First-principles data

CdMnIn2Cl6 [R-3] by r2SCAN+U+rVV10 shifted to the HSE06 gap → direct absorption edge (α = 1 μm⁻¹) 4.35 eV, theoretical absorption threshold measured from the band-gap energy 0.77 eV, direct absorption edge (α = 10 μm⁻¹) 4.48 eV, direct absorption coefficient at 589 nm 0.00 per μm, limiting efficiency of a 0.5-micrometre-thick solar cell based on the direct absorption spectrum 0.0 %
Zr4TaFe5 [P4/mmm] by r2SCAN meta-GGA → stiffness coefficient c11 281 GPa, stiffness coefficient c12 81.4 GPa, stiffness coefficient c13 82.9 GPa, stiffness coefficient c33 271 GPa, stiffness coefficient c44 42.5 GPa, stiffness coefficient c66 45.6 GPa
CsBiCuF6 [P1] by r2SCAN+U → magnetic moment at the Cu site 0.79 Bohr magnetons
AgTaF6 [P42/mcm] by r2SCAN meta-GGA → m* of holes parallel to the (001) plane 6.6 m0, m*_h,∥c 7.3 m0